- TaNbO4 [P-421m]: DFT (LDA) (remark: doubtful: it includes the strain energy of another functional's geometry) ΔHf -2.97 eV/atom
- InScPBr [P4mm, No. 99]: MACE-MPA-0 (machine-learned potential) (remark: doubtful: it includes the strain energy of another functional's geometry) ΔHf -0.73 eV/atom
- intermetallic Fe3Cu3Sn2 [P-6m2, No. 187]: DFT (r2SCAN) (remark: doubtful: it includes the strain energy of another functional's geometry) ΔHf 0.11 eV/atom
- InGa3Sb4 (indium gallium antimonide) [Pmm2, No. 25]: DFT (PBE) ΔHf -0.15 eV/atom
- TiHfS4 (titanium hafnium sulfide) [P-3m1, No. 164]: DFT (PBE) (remark: doubtful: it includes the strain energy of another functional's geometry) ΔHf -1.48 eV/atom
- Ga2AlPSb2 [P3m1, No. 156]: DFT (PBEsol) (remark: doubtful: it includes the strain energy of another functional's geometry) ΔHf -0.16 eV/atom
- W3TaSe5Te3 [Pm, No. 6]: DFT (r2SCAN) (remark: doubtful: it includes the strain energy of another functional's geometry) ΔHf -0.45 eV/atom
- naquite (iron monosilicide): DFT (r2SCAN) ΔHf -0.28 eV/atom; vs experiment: formation enthalpy -78 kJ/mol
- Al4TeSeS2 [P3m1, No. 156]: PBE+D3(BJ) ΔHf -0.64 eV/atom
- SiPb [I-4m2]: RPBE (remark: doubtful: it includes the strain energy of another functional's geometry) ΔHf 0.65 eV/atom
- PdSe (palladium(II) selenide) [Fm-3m, No. 225]: DFT (PBE) ΔHf -0.20 eV/atom
- NiCo3Si8 [Cmmm]: DFT (LDA) ΔHf -0.61 eV/atom